BEEF-vdW against the same mixture run on Na₄Pt₇Ga₆ (Im-3m), compare: mixture finished: E(compound) − E(competing-phase mixture) in BEEF-vdW = 35 meV per atom
GW (G0W0@r2SCAN) run on ZrSiO4 (I41/amd), start: r²SCAN finished: theoretical E_g = 7.30 eV [experiment: band gap = 6.5 eV (body-centred tetragonal, approximate experimental value)]
r2SCAN run on Ca2BiO2(AsO4) (Cmc21) finished: ΔE_f = -2.31 eV atom⁻¹
HSE06 run on Ca₆Te₂O₁₃ (P1) finished: theoretical smallest valence-to-conduction band separation at the same k-point = 4.67 eV, theoretical fundamental gap including spin–orbit effects = 4.52 eV
HSE06 run on Mn₅Si₃ (P6₃/mcm) finished: ΔE_f = -0.12 eV atom⁻¹ [experiment: formation enthalpy = -48 kcal/mol (D88, 298 K)]
r2SCAN+rVV10 run on ThOs₂P₂ (Pnma) finished: K_0 = 227 GPa
r2SCAN run on Fe₅B₆ (Cmmm), (131) facet finished: oxygen adsorption energy calculated with the r²SCAN functional = -0.80 eV
r2SCANh run on Sc5AsS6 (P1) finished: theoretical E_g = 1.34 eV
r2SCAN run on BaZn3Al2 (Pnma) finished: K_0 = 57 GPa
B3LYP run on Ca₂₆ThC₂₇Se₉ (P-6m2) finished: total magnetic moment per atom = 0.00 μB per atom
r2SCAN run on FeCoB8 (P2/m) finished: modulus of rigidity (G) = 185 GPa, Young's modulus of elasticity = 451 GPa
band alignment (HSE06, as a correction to r2SCAN+rVV10) run on chalcopyrite lithium gallium telluride, (110) facet, against: water finished: HER driving force of conduction-band electrons at pH 7 from HSE06 = 0.64 eV, OER driving force of photogenerated holes at pH 7 from HSE06 = 0.64 eV, minimum HSE06 band-edge margin of the lowest-energy surface for straddling the water redox potentials at neutral pH = 0.64 eV
HSE06+D3 run on BiCuOI₂ (P4/nmm) finished: total magnetic moment per atom = 0.00 μB per atom
r2SCAN run on Ti₂Fe₃Al (P6₃/mmc) finished: cell volume per atom = 13.5 Å^3/atom
r2SCAN+rVV10 run on U₄N₇ (Fd-3m), (111) facet finished: E_surf = 1.42 J/m2
r2SCAN run on EuCo2P2 (I4/mmm) finished: density = 7.15 g cm⁻³, signed distance to the hull of all other phases (positive above) = -81 meV per atom, E_coh = 4.59 eV atom⁻¹, electronic density of states at the Fermi level N(E_F) = 0.63 per eV per atom
vdW-DF3-opt2 run on Tl₅GeS₄ (C2/m) finished: total magnetic moment per atom = 0.00 μB per atom
r2SCAN+rVV10 run on SrLa2Y5NiBi6S2 (R3m) finished: density = 7.36 g cm⁻³, signed distance to the hull of all other phases (positive above) = 41 meV per atom, E_coh = 4.81 eV atom⁻¹, electronic density of states at the Fermi level N(E_F) = 0.20 per eV per atom
r2SCAN+rVV10 run on NiNb₃F₁₈ (P321) finished: total magnetic moment per atom = 0.05 μB per atom
r2SCAN run on Ti₂P₃ (P6₃/mmc) finished: cell volume per atom = 17.3 Å^3/atom
HSE06 run on barium metavanadate (BaV₂O₆) (C222) finished: theoretical smallest valence-to-conduction band separation at the same k-point = 4.57 eV, density = 3.89 g cm⁻³, signed distance to the hull of all other phases (positive above) = -13 meV per atom
r2SCAN run on Rb₃B₄C₃₂ (P2/m), no spin finished: density = 1.99 g cm⁻³, E_coh = 7.02 eV atom⁻¹, electronic density of states at the Fermi level N(E_F) = 0.073 per eV per atom
r2SCAN+rVV10 run on Zn₂BeS₃ (Cmc2₁) finished: total magnetic moment per atom = 0.00 μB per atom
r2SCAN run on FeNiP (P4/nmm), (111) facet finished: work function = 4.79 eV